Computed values

We ran LDA on ordered Mg₀.₅Hg₀.₅O (space group #15) and found that its calculated minimum direct energy gap is 2.364 eV.

We ran r2SCAN on GaAl₂P₃ (space group #4) and found that its unit-cell edge length a is 3.860 angstrom, its b is 6.350 angstrom and its unit-cell parameter c is 10.21 angstrom.

We ran r2SCAN on a neutral Ni-on-Al antisite (next to 4 Al, 4 Nb and 4 Ni) in NbMoNi2Al4 (space group P-4m2) (32-atom cell) and found that its mean radial displacement of the defect's first coordination shell (positive outward) is -0.042 angstrom and its maximum host-atom displacement Δr_max is 0.065 angstrom.

When the (101) facet of V₈Ru (space group #139) (8.4 Å film) is calculated with BLYP, the work function φ is 2.98 eV.

We ran HSE06 on the (100) surface of InGa2As3 (space group C2) (12.3 Å film) and found that its calculated minimum direct energy gap is 1.436 eV.

We ran MACE-MPA-0 (machine-learned potential) on neutral Zn(Cd) (site 1 of 3) in Cd₆ZnS₇ (space group #119) (28-atom cell, from the pure elements) and found that its formation enthalpy is -0.25 eV.

When V2Fe3Al (space group P4/mmm) is calculated with PBEsol, the unit-cell edge length a is 2.834 angstrom, the unit-cell parameter c is 8.476 angstrom, the mass per unit volume is 7.231 g/cm3, the avg. NN distance rNN is 2.426 angstrom and the minimum distance between any two atoms is 2.400 angstrom.

When the (010) facet of Mg₂AgInSe₄ (space group #8) (10.6 Å film) is calculated with r2SCAN, the EA is 4.23 eV.

When the (010) facet of Hf₂N₂O (space group #11) (6.8 Å film) is calculated with HSE06, the E_vac − E_VBM is 4.89 eV.

We ran PBEsol on the (100) facet of Hf₂TaNbGe₂ (space group #71) (5.7 Å film) and found that its N(E) within ~0.2 eV of EF is 1.086 states/eV per atom.

When Ag(Cu) in Rb₂CuCl₂Br₂ (space group #14) (1 in 4) is calculated with PBEsol, the substitution energy E_sub is 0.12 eV.

When U2PN2 (space group I4/mmm) is calculated with PBEsol, the N(E) within ~0.4 eV of EF is 1.501 states/eV per atom, the spin polarisation near the Fermi level is 60.84 %, the elastic stiffness c11 is 288.4 GPa, the elastic stiffness c12 is 71.43 GPa, the elastic stiffness c13 is 36.38 GPa and the elastic stiffness c33 is 82.27 GPa.